First-principles data

compound; symmetry; case; functional; remark; result
Fe6BeSi; P-6m2; double counting: fixed, bands: r2scan, kelvin: 600; r2SCAN+DMFT at 600 K with a fixed double counting, paramagnetic; -; "E_g (DMFT, paramagnetic) 0.0 eV; maximum persistent local moment μ_loc (one Cartesian component, paramagnetic DMFT) 1.15 μ_B; largest unscreened (instantaneous) local moment along one axis within DMFT 2.04 μ_B"
FeBeSi; Pnma; -; DFT-r2SCAN; -; mean atomic volume 9.6 Å³ per atom
Ag3As2; P-1; -; r2SCAN+rVV10; -; "mass density 8.30 g/cc; E_hull (compound itself excluded from the hull) 27 meV per atom; cohesion energy 3.10 eV atom⁻¹; total DOS at the Fermi energy 0.22 per eV per atom"
Pr2PtGeRu2O12; P312; -; r2SCAN+rVV10; 4f moments left out; magnetic moment 0.00 μB per atom
Ca4AgO5; C2/m; bands: r2scan; DFT-r2SCAN; -; "bandwidth W of the frontier d states 0.35 eV; t_max (frontier d bands) 0.073 eV; frontier d-level spread 0.00 eV"
YHf3N3; R-3m; -; DFT-r2SCAN; -; E_f -1.70 eV atom⁻¹
VNiSi; Pnma; (112) surface; DFT-r2SCAN; -; WF 4.73 eV
Li2CaCoFeS4; P1; -; a learned potential, on a structure that the potential relaxed and DFT didn't; -; "mean atomic volume of the structure optimised with a machine-learned potential and not with DFT 18.84 Å³ per atom; MLIP formation energy (MLIP-relaxed structure, no DFT relaxation) -1.152 eV atom⁻¹; MLP-predicted formation energy with respect to competing phases for a structure relaxed by the MLP only, without DFT 140 meV per atom"
Ba2Ni17; R-3m; -; DFT-r2SCAN; -; "modulus of elasticity in shear 63 GPa; elastic modulus (E) 162 GPa"
Sr2WO4S; Pna21; -; DFT-r2SCAN; -; "mass density 5.64 g/cc; E_hull (compound itself excluded from the hull) 138 meV per atom; cohesion energy 5.88 eV atom⁻¹"
Ca3TiO5; P21/c; ISPIN = 1; DFT-r2SCAN; -; "mass density 3.45 g/cc; cohesion energy 6.09 eV atom⁻¹"
InAsSe3; C2/m; -; r2SCAN+rVV10; -; magnetic moment 0.00 μB per atom